First-principles data

Crystal	Space group	System	Method	Remark	Calculated band gap [eV]	experiment
Ca4AsSbO	I4mm	(100)-plane biaxial strain: +1.6%, cell clamped out of plane	evGW@r²SCAN	doubtful: differences from other cells or methods may come from unequal k-meshes, smearings or other settings	2.67	-
Ga3IrCe	Fmm2	-	OFR2	-	0.00	-
MgK2GeTe4	I-42m	-	B3PW91	-	1.89	-
AgAlTe2	Pmn21	+1.6% biaxial strain in the (100) plane	LDA	-	0.00	unstrained AgAlTe2 (chalcopyrite, I-42d): band gap 2.2 eV